{"compound": "hydroxylated m-ZrO2(-111) at a bridging OH coverage of 4.5 nm⁻²", "system": "surface O atom (bonded to H and Zr, and to Si of the adsorbate; 0.9 Å above the adsorbate-free surface's top heavy atom) beside reacted SiHCl3 (split into Cl2HSi (on O and Zr) and Cl (on Zr)), 0.75 nm⁻² coverage", "method": "r²SCAN on r²SCAN+rVV10 geometries", "remark": "other products may be lower", "ground-state Bader charge of O [e]": -1.45, "Bader charge of O with the core hole (hole charge included) [e]": -0.90}
{"compound": "α-quartz SiO2", "system": "Ge atom occupying a Si lattice site neighboring interstitial O (Ge_Si–O_i), q = 0", "method": "r2SCAN", "O Bader charge (one atom, 3.0 Å from the defect center) [e]": -1.62, "O Bader charge (one atom, 3.2 Å from the defect center) [e]": -1.63, "O Bader charge (one atom, 3.4 Å from the defect center) [e]": -1.62, "average Bader charge of 3 O atoms 3.5 Å from the defect center [e]": -1.63, "average Bader charge of 2 Si atoms 3.6 Å from the defect center [e]": 3.25, "Si Bader charge (one atom, 3.8 Å from the defect center) [e]": 3.25}
{"compound": "beta-Ga2O3", "space_group": "C2/m", "system": "Ge atom occupying a Ga lattice site (GeGa), +1 charge state, on the gallium site with 4 oxygen neighbors between 1.84 and 1.87 Å", "method": "r2SCAN", "average Bader charge of 4 O atoms 1.8 Å from the defect center [e]": -1.29, "Ga Bader charge (one atom, 3.0 Å from the defect center) [e]": 1.92, "Ga Bader charge (one atom, 3.1 Å from the defect center) [e]": 1.92, "average Bader charge of 3 O atoms 3.3 Å from the defect center [e]": -1.30, "average Bader charge of 3 Ga atoms 3.3 Å from the defect center [e]": 2.00, "average Bader charge of 2 Ga atoms 3.4 Å from the defect center [e]": 2.00}
{"compound": "bare Ir(111)", "system": "O atom (bonded to C, and to Ir of the surface; accepting an H bond from O) of intact adsorbed hexafluoroacetylacetone (enol), coverage 0.98 per nm²", "method": "r²SCAN on r²SCAN+rVV10 geometries", "ground-state Bader charge of O [e]": -1.04, "Bader charge of O with the core hole (hole charge included) [e]": -0.69, "increase in the adsorbate's Bader electron population with the core hole (an overestimate of the charge transfer)": 0.73}
{"compound": "HfZrO4", "space_group": "Pc", "system": "C on O's site next to interstitial H, polar orthorhombic phase, Hf and Zr in alternate (001) planes, charge +1, on the O site with 2 Zr at 2.04 to 2.16 Å and 1 Hf at 2.13 Å", "method": "r2SCAN", "O Bader charge (one atom, 3.8 Å from the defect center) [e]": -1.33, "Hf Bader charge (one atom, 3.8 Å from the defect center) [e]": 2.67, "O Bader charge (one atom, 4.4 Å from the defect center) [e]": -1.32, "O Bader charge (one atom, 4.6 Å from the defect center) [e]": -1.32}
{"compound": "OH-terminated m-HfO2(-111) (terminal OH: 2.3 nm⁻², bridging OH: 2.3 nm⁻²)", "system": "surface O atom (bonded to H and Hf, and to Hf of the adsorbate; 0.1 Å above the adsorbate-free surface's top heavy atom) beside the adsorbed product of the step O-HfCl3* + H2O → O-HfCl2(OH)* + HCl (earlier: HfCl4 binds at O-H and loses Cl as HCl), 0.76 nm⁻² coverage", "method": "r²SCAN on r²SCAN+rVV10 geometries", "remark": "the product may have lower forms", "ground-state Bader charge of O [e]": -1.30, "Bader charge of O with the core hole (hole charge included) [e]": -0.83}
{"compound": "InGaZnO4", "space_group": "P2/m", "system": "Hf atom occupying an In lattice site neighboring a missing In atom (HfIn–VIn), Ga and Zn ordered in rows, charge -2, on the In site with 6 O at 2.15 to 2.21 Å and the In site with 6 O at 2.17 to 2.23 Å, atom: O with 1 Zn at 1.92 Å, 1 Hf at 1.97 Å and 1 In at 2.13 Å, 2.0 Å from the defect", "method": "r2SCAN", "ground-state Bader charge of O [e]": -1.27, "change in O Bader charge relative to the perfect crystal [e]": 0.01}
{"compound": "amorphous Al2O3 with a surface OH density of 7.2 nm⁻²", "system": "surface O atom (bonded to H and 2 Al; donating an H bond to O; 2.5 Å below the adsorbate-free surface's top heavy atom) beside intact adsorbed GaMe3, 0.90 nm⁻² coverage", "method": "r²SCAN on r²SCAN+rVV10 geometries", "remark": "one small patch, and a learned potential made the glass; the surface is metastable, as it has a lower form; a bond of the surface opens", "ground-state Bader charge of O [e]": -1.57, "Bader charge of O with the core hole (hole charge included) [e]": -0.92}
{"compound": "OH-terminated 4H-SiC(0001) (one OH per surface Si atom)", "system": "surface O atom (bonded to H and Si, and to Hf of the adsorbate; level with the adsorbate-free surface's top heavy atom; one of 2 alike) beside the adsorbed product of the step O-H* + HfCl4 → O-HfCl3* + HCl, 1.02 nm⁻² coverage", "method": "r²SCAN on r²SCAN+rVV10 geometries", "remark": "an idealized termination; the product may have lower forms", "ground-state Bader charge of O [e]": -1.49, "Bader charge of O with the core hole (hole charge included) [e]": -0.91, "difference between the highest and lowest initial-state O 1s shifts of like atoms [eV]": 0.15}
{"compound": "rutile TiO2", "space_group": "P42/mnm", "system": "vacancy of O next to a vacancy of Ti, charge -2, atom: O with 3 Ti at 1.77 to 2.05 Å, 4.0 Å from the defect", "method": "r2SCAN", "ground-state Bader charge of O [e]": -1.15, "change in O Bader charge relative to the perfect crystal [e]": 0.02}
{"compound": "β-Si3N4(0001) with 6.0 NH2 and 6.0 NH per nm²", "system": "O atom (in C6O6W; bonded to C; 5.8 Å above the adsorbate-free surface's top heavy atom) of reacted W(CO)6 (turned into C6H2NO6W (with NH2 from the slab, on Si)), coverage 0.67 per nm²", "method": "r²SCAN on r²SCAN+rVV10 geometries", "remark": "other products may be lower", "ground-state Bader charge of O [e]": -1.16, "Bader charge of O with the core hole (hole charge included) [e]": -0.69, "increase in the adsorbate's Bader electron population with the core hole (an overestimate of the charge transfer)": 0.14}
{"compound": "gaseous tetracarbonylnickel (Ni(CO)4)", "system": "O atom (bonded to C; one of 4 alike), isolated molecule", "method": "r²SCAN on r²SCAN+rVV10 geometries", "ground-state Bader charge of O [e]": -1.14, "Bader charge of O with the core hole (hole charge included) [e]": -0.66}